DFT results

Calculations on Al on Zr's site next to Ta on Zr's site in monoclinic ZrO2 (space group P21/c) (charge -1, spin 1/2, about C1 symmetry, nucleus: Zr with 7 O at 2.04 to 2.28 Å, 3.4 Å from the atom with the most spin) with HSE06 hybrid DFT (remark: not checked against measurements) yield a quadrupole interaction constant eQV_zz/h for zirconium-91 of -20.0 MHz and an electric field gradient asymmetry parameter of 0.26.
Calculations on nitrogen at the oxygen position complexed with fluorine at the oxygen position in ordered Hf0.5Zr0.5O2 (space group Pc) (polar orthorhombic phase, Hf and Zr in alternate (001) planes, charge +1, spin 1/2, on the O site with 1 Hf and 2 Zr at a mean 2.11 Å and the O site with 2 Hf and 1 Zr at a mean 2.11 Å, about C1 symmetry, nucleus: Zr with 6 O at 2.03 to 2.30 Å and 1 N at 2.22 Å, 2.22 Å from the atom with the most spin) with r2SCAN on HSE06 geometries (remark: this charge is never the stable one; the sign means little, as η is near 1) yield a quadrupole interaction constant eQV_zz/h for zirconium-91 of 16.5 MHz.
With r2SCAN on HSE06 geometries, we obtain for phosphorus at the silicon position complexed with aluminum at the silicon position in zircon (ZrSiO4) (charge +1, spin 1/2, about Cs symmetry, nucleus: Zr with 8 O at 2.07 to 2.30 Å, 2.23 Å from the atom with the most spin) a quadrupole interaction constant eQV_zz/h for zirconium-91 of 14.2 MHz and a spin-up minus spin-down electron count in the atom's Voronoi cell of -0.011 electrons.